First-principles data

At the r2SCAN+rVV10 level, the etch step (*Si)2Si(OH)2 + OH(g) → (*Si)Si(OH)3 + *Si• (OH• breaking the Si-Si back bond; once the site has reacted with 1 H2O) on Si(111) with one H on each top Si atom (lateral cell area of 1.15 nm²) (remark: not checked against measurements; its electronic state is in doubt) shows a ΔE_rxn (separated reactants → product, most favourable site found) of -2.94 eV.
According to r2SCAN+rVV10//rev-vdW-DF2, the dissociation of adsorbed CH₃CCHC into adsorbed CH₂CCHC and H on Rh(100) (remark: not checked against measurements) has a ΔE of reaction with adsorbates at infinite separation of -0.29 eV.
At the RPBE//r2SCAN+rVV10 level, the reaction SiH2CH3* + H* → SiH2* + CH4(g) (elimination from an adsorbed fragment; the group's CH3 leaves with the other site's H) at the two atoms of one dimer (Ge-SiH2CH3 and Ge-H) on 2×1-reconstructed Ge(001), otherwise H-terminated (2.56 nm² slab cell) (remark: not checked against measurements; the path's product lies well above the lowest) shows a net reaction energy to the desorbed, separated products of 1.24 eV, an E_rxn, adsorbed final state, no desorption of 1.32 eV and an energy of desorption of the gaseous product of -0.07 eV.
At the r2SCAN+rVV10//rev-vdW-DF2 level, the formation of CF₃C(O)CC(CF₃)O* and H* from an adsorbed hfac ligand on the Ir(100) facet (hfac: hexafluoroacetylacetonate) (remark: not checked against measurements) shows a ΔE of reaction with adsorbates at infinite separation of -0.36 eV.
According to rev-vdW-DF2, the bond-breaking step that turns adsorbed Ti(CH₃)Cl into adsorbed Ti(CH₃) plus chlorine adatom on Si/Ti-terminated Ti₅Si₃(0001) (remark: this method puts whole depositions too far uphill; the program warned about an electronic state) has a ΔE of reaction with adsorbates at infinite separation of -0.43 eV.
At the RPBE//rev-vdW-DF2 level, H loss from cyclo[CH₂CH₂CH₂CH₂CH₂CH]* to the surface, giving cyclo[CH₂CH₂CH₂CH₂CHCH]* + H*, on Al/Ru-terminated RuAl(110) (remark: not checked against measurements) shows a ΔE of reaction with adsorbates at infinite separation of -0.54 eV.
At the RPBE//r2SCAN+rVV10 level, the reaction O-H* + O-Mg(C5H5)* → (O)2Mg* + CpH (later ligand exchange; following O-H* + MgCp2 → O-Mg(C5H5)* + CpH; the grafted Mg is bonded to one O and one OH of the surface) on (101) surface of α-cristobalite SiO₂ with 4.9 Q³ silanols per nm² (periodic cell with a 1.63 nm² cross section) (remark: not checked against measurements; may be largely strain) shows an E(separated products) − E(initial state) of 0.30 eV, a reaction energy to the bound products, pre-desorption of 0.07 eV and a volatile by-product desorption energy of 0.23 eV.
According to optB88-vdW//rev-vdW-DF2, the elementary step *HCOOH → *HCOO + *H on Ru(0001) in the presence of 1.9 adsorbed MeCp per nm² (simulation cell of 1.59 nm² in the surface plane) (remark: not checked against measurements) has a ΔE of reaction with adsorbates at infinite separation of -1.37 eV.